Simulation summary

Pb4SnS3Te2(010) (No. 107), 6.2 Å slab / optB88-vdW / EA: 3.27 eV
ordered Sc0.75Al0.25N(11-20) (No. 166), 4.7 Å slab / DFT-r2SCAN / EA: 3.22 eV
CdZnTe2 (R3m), (11-20) surface, 6.6 Å film / PBE0@PBE / EA: 3.10 eV
Pb4SnSe5(110) (No. 139), 12.1 Å slab / DFT-PBEsol / EA: 3.61 eV
NbN(110) (No. 109), 6.2 Å slab / DFT-PBEsol / EA: 2.89 eV
stishovite (SiO2) (P42/mnm), (001) surface, 6.7 Å film / DFT-PBEsol / EA: 4.69 eV; vs measured: SiO2 (amorphous): electron affinity 0.9 eV (300 K, approximate)
Si3H, 2D form / DFT-PBEsol / EA: 3.84 eV
Al3P2As(010) (No. 44), 5.9 Å slab / PBE0@PBE / EA: 4.71 eV
C(10-11) (No. 148), 13.4 Å thick hydrogen-passivated film / DFT-PBEsol / EA: 0.98 eV
chalcopyrite CuGaSe2 (I-42d), (110) surface, 5.9 Å film / DFT-PBEsol / EA: 4.74 eV; vs measured: CuGaSe2 (I-42d): electron affinity 4 eV
ZrSSe, 2D form / DFT-PBE / EA: 5.16 eV
PbSn4Se5(100) (No. 139), 8.5 Å slab / HSE03 / EA: 3.58 eV
YNbO4(100) (No. 4), 10.4 Å slab / DFT-r2SCAN / EA: 3.88 eV
ordered Al0.5Ga0.5As(11-20) (No. 156), 8.0 Å slab / HSE06@PBE / EA: 3.66 eV
ordered MgS0.25Se0.75(11-20) (No. 187), 6.7 Å slab / HSE06@PBE / EA: 2.91 eV
TiSn3S7Se (No. 8), 2D form, thickness of 2 layers / DFT-HSE06 / EA: 5.74 eV